Simulation summary

r2SCAN+U predicts that tetragonal CoMnFeO4 in #91 has a net magnetization of 0.92 T.
r²SCAN gives tetragonal Dy2MgSi2 in #127 an average QTAIM atomic volume of Dy of 18.6 Å^3, an average QTAIM atomic volume of Mg of 11.7 Å^3 and an average QTAIM atomic volume of Si of 29.5 Å^3.